{"formula": "cubic BAs", "sg": "F-43m", "case": "Ti substituting for B (Ti_B), Q = -1 e, N_unpaired = 2, Ti shifted off the lattice site (quasi-interstitial with adjacent vacancy), free-carrier scattering omitted, N_defect = 1 x 10^20 cm^-3", "xc": "PBEsol (partly with r2SCAN force constants) + T-matrix and Boltzmann transport", "remark": "the same calculation in r2SCAN missed its lab check on dopants that give free carriers; leaves out scattering by the defect's spin or reorientation; from a small supercell, whose images affect the defect strongly; sensitive to a small gap between the defect's levels", "reduction in lattice thermal conductivity at 300 K [%]": 93, "1/κ_defective − 1/κ_pristine at 300 K [m K/kW]": 10}
{"formula": "the second transition state in the aqueous cleavage of the Si-N bond of Si(NHSiH3)3-NH2 (a cluster model of silicon nitride) by NH3", "case": "3 further explicit waters, etchant at 1 mol/L, associative path; at this point: H transfer", "xc": "B3LYP-D4/C-PCM", "distance between the central Si and the leaving N [Å]": 1.906, "magnitude of the imaginary wavenumber [1/cm]": 908}
{"formula": "hydroxylated (101) face of α-cristobalite SiO2 with 4.9 OH nm⁻² present as single silanols", "case": "band of the wag of CH2 bonded to two C (mixed with the twist of CH2 bonded to C and N; rock of CH2 bonded to C and N; the lower in wavenumber of 2 such; one mode per cell) at the reacting site after the step O-H* + SiMe3(NC4H8) → O-SiMe2(NC4H8)* + CH4, simulation cell of 1.6 nm²", "xc": "r2SCAN+rVV10", "remark": "such values missed their lab check in r2SCAN+rVV10; the product may have lower forms", "vibrational frequency in the harmonic approximation [1/cm]": 1262}
{"formula": "wurtzite AlN", "sg": "P63mc", "case": "O on N's site next to Si on Al's site, charge -1, spin 1/2, about Cs symmetry, nucleus: Al with 4 N at 1.87 to 1.91 Å, 5.13 Å from the atom with the most spin, mean of 2 alike", "xc": "PBEsol on HSE06 geometries", "²⁷Al nuclear quadrupole coupling constant (NQCC) [MHz]": 3.11, "atomic spin population (Voronoi partitioning) [electrons]": 0.007}
{"formula": "bixbyite In2O3", "sg": "Ia-3", "case": "Hg on In's site, on the In site with 6 O neighbours at a mean 2.19 Å, net spin 1 μB at charge 0 and 0 μB at charge -1", "xc": "r2SCAN", "generalised configuration coordinate offset ΔQ between the 0 and -1 charge states [amu^½ Å]": 1.88, "max. atomic displacement, 0/-1 [Å]": 0.17}
{"formula": "amorphous-phase GeSe2", "case": "one CH4 molecule, at the limiting aperture of a single model cell, centered 1.84 Å from the closest atom of the undeformed glass, with a nearest contact of 2.52 Å from diffusant H to network Se", "xc": "PBE0-D3(BJ) on r2SCAN+rVV10 geometries", "remark": "not checked against measurements; a learned potential made the glass; the gas only turns or shifts at the saddle; the barrier is only a lower bound for its path; a lower path may be missing", "permeation barrier (highest point on the lowest-barrier path through the glass, relative to the free gas) [eV]": 0.90}
{"formula": "Si DB backed by three C atoms near the 4H-SiC(1-100)/SiO2 interface", "case": "0.2 Å into the 4H-SiC from interface 1, total charge 0, reaction: Si• + HF → Si-F + H", "xc": "LC-ωPBE", "remark": "one path at one site in one model; the released atom ends up bonded, not free; not checked against measurements", "E_IS relative to neutral DB + HF(g) [eV]": -0.25}
{"formula": "oxo-transfer reaction PtCl2(CO)2 + N2O → PtOCl2(CO)2 + N2 in the gas phase", "xc": "ωB97M-V//ωB97X-D3(BJ)", "remark": "this method missed its lab check on activation energies; a lower saddle may exist; strong spin-orbit coupling is left out; a far lower saddle may exist", "activation enthalpy at 298 K relative to the separated reactants on the triplet surface [kJ/mol]": 313.6}